Computed values

We ran r²SCAN shifted to the HSE06 gap on Sr3H5Br (Cmcm) and found that its refractive index n along [100] at λ = 589 nm is 1.97, its refractive index at 589 nm for light polarized along b is 1.97 and its refractive index n in the crystallographic c direction at λ = 589 nm is 1.98. When rhombohedral Tl2PbMgO6 (R3, rhombohedral) is calculated with r²SCAN shifted to the HSE06 gap, the ordinary refractive index at 589 nm is 2.74 and the refractive index n in the crystallographic c direction at λ = 589 nm is 2.55. We ran r²SCAN+U+rVV10 shifted to the HSE06 gap on monoclinic KAgMnBr4 (P21/m, monoclinic) and found that its refractive index at 589 nm for light polarized along b is 1.88, its n(589 nm) at 38° from the a axis is 1.88 and its principal refractive index at 589 nm (axis inclined 24° to c) is 1.92. When orthorhombic CsBaAs (Pnma, orthorhombic) is calculated with r²SCAN+rVV10 shifted to the HSE06 gap, the refractive index n along [100] at λ = 589 nm is 3.33, the refractive index at 589 nm for light polarized along b is 3.08 and the refractive index n in the crystallographic c direction at λ = 589 nm is 3.11.